Simulation summary

[r2SCAN+U] VWO4 [Pbcn]: ρ_calc = 7.79 g cm⁻³, energy above the lowest-energy combination of other phases = 51 meV per atom, Fermi-level density of states = 0.06 per eV per atom
[DFT-r2SCAN] BaCdOTe [#186]: ρ_calc = 5.75 g cm⁻³, energy above the lowest-energy combination of other phases = -45 meV per atom, crystal binding energy relative to isolated atoms = 3.80 eV atom⁻¹
[DFT-r2SCAN] Ag2CdSiSeS3 [#8]: ρ_calc = 4.79 g cm⁻³, energy above the lowest-energy combination of other phases = 25 meV per atom, crystal binding energy relative to isolated atoms = 3.39 eV atom⁻¹
[r2SCAN+U] Fe9Ti7O24 [#1]: ρ_calc = 4.81 g cm⁻³, energy above the lowest-energy combination of other phases = 9 meV per atom